{"compound": "bare molybdenum(110)", "system": "H2O adsorbed on a full inhibitor layer of bis(dimethylamino)dimethylsilane (bound by SiMe2(NMe2)2 → SiC6H17N2* + ½ H2; 2.0 per nm²), surface cell area 1.54 nm², p = 10 Pa", "method": "transition-state theory on optB88-vdW//r2SCAN+rVV10", "remark": "r2SCAN+rVV10 missed its lab check on layers' densities and losses; includes a rearrangement of the surface", "log10 of the equilibrium site occupancy (fraction of sites) by the intact molecule at 250 °C, neglecting reactions": -10.7}
{"compound": "methyl-functionalized amorphous SiO2 (model of SiOCH) with 2.8 Si-CH3/nm² and 1.4 OH/nm²", "system": "trichloro(propyl)silane adsorbed, surface cell area 1.45 nm², p = 10 Pa", "method": "transition-state theory on HSE06-D3(BJ)//r2SCAN+rVV10", "remark": "not checked against measurements; one patch of a glass that a learned potential made; the slab may have a lower form", "log10 of the equilibrium site occupancy (fraction of sites) by the intact molecule at 250 °C, neglecting reactions": -6.5}
{"compound": "unpassivated (010)-oriented NiSi (Pnma axes, with b the smallest lattice constant)", "system": "H2 adsorbed, surface cell area 1.13 nm², p = 10 Pa", "method": "transition-state theory on rev-vdW-DF2//r2SCAN+rVV10", "remark": "not checked against measurements; the slab has a lower form", "log10 of the equilibrium site occupancy (fraction of sites) by the intact molecule at 250 °C, neglecting reactions": -8.9}
{"compound": "bare W(110)", "system": "H2O adsorbed on a full inhibitor layer of 3-hexyne (bound by hexyne → C6H9* + ½ H2; 3.4 per nm²), 1.48 nm² cell, gas at 10 Pa", "method": "transition-state theory on rev-vdW-DF2//r2SCAN+rVV10", "remark": "r2SCAN+rVV10 missed its lab check on layers' densities and losses", "log10 of the equilibrium site occupancy (fraction of sites) by the intact molecule at 250 °C, neglecting reactions": -10.2}
{"compound": "bare copper(111)", "system": "MoO2Cl2 adsorbed on a full inhibitor layer of butylphosphonic acid (bound by BuPO3H2 → PC4H10O3* + ½ H2; 5.4 per nm²), less one molecule per cell,, surface cell area 1.48 nm², p = 10 Pa", "method": "transition-state theory on rev-vdW-DF2//r2SCAN+rVV10", "remark": "not checked against measurements; the reference layer relaxed to a lower form; with estimated vibrations", "log10 of the equilibrium site occupancy (fraction of sites) by the intact molecule at 400 °C, neglecting reactions": -10.7}
{"compound": "bare TiN(100) surface", "system": "tricarbonyl(trimethylenemethane)ruthenium adsorbed on a full inhibitor layer of pyrrole (bound by pyrrole → C4H4N* + ½ H2; 3.9 per nm²), surface cell area 1.78 nm², p = 10 Pa", "method": "transition-state theory on rev-vdW-DF2//r2SCAN+rVV10", "remark": "not checked against measurements; its electronic state is in doubt; with estimated vibrations", "log10 of the equilibrium site occupancy (fraction of sites) by the intact molecule at 250 °C, neglecting reactions": -7.3}
{"compound": "amorphous Si3N4 with 4.3 NH2 and 4.3 NH per nm²", "system": "PCl3 adsorbed, 1.16 nm² cell, gas at 10 Pa", "method": "transition-state theory on optB88-vdW//r2SCAN+rVV10", "remark": "not checked against measurements; one patch of a glass that a learned potential made; the adsorbed molecule has a nearly broken bond; the slab has a lower form", "log10 of the equilibrium site occupancy (fraction of sites) by the intact molecule at 250 °C, neglecting reactions": -4.0}
{"compound": "amorphous Al2O3 with 7.2 OH/nm²", "system": "MoO2Cl2 adsorbed on a full inhibitor layer of pivalic acid (bound by tBuCOOH + OH* → C5H9O2* + H2O; 3.6 per nm²), less one molecule per cell,, surface cell area 1.11 nm², p = 10 Pa", "method": "transition-state theory on r2SCAN+rVV10", "remark": "not checked against measurements; one patch of a glass that a learned potential made; the slab has a lower form; with estimated vibrations", "log10 of the equilibrium site occupancy (fraction of sites) by the intact molecule at 400 °C, neglecting reactions": -5.3}